Calculated properties

Crystal & Space group & Method & Result \\
\hline
SrCa₃Rh & #221 & DFT (PBEsol) & density of states within about 0.2 eV of the Fermi level 0.858 states/eV per atom; shear modulus (Hill average) 16.35 GPa; Young's modulus (Hill average) 41.22 GPa; elastic constant C11 57.92 GPa; elastic constant C12 14.15 GPa; elastic constant C44 13.43 GPa \\
SnPt₃Te₈ & #12 & r2SCAN+D3(BJ) & density 9.005 g/cm³; mean distance to the nearest neighbour 2.727 Å; lattice constant a 23.22 Å; lattice constant b 4.073 Å; lattice constant c 7.042 Å; β of the conventional cell 107.3 ° \\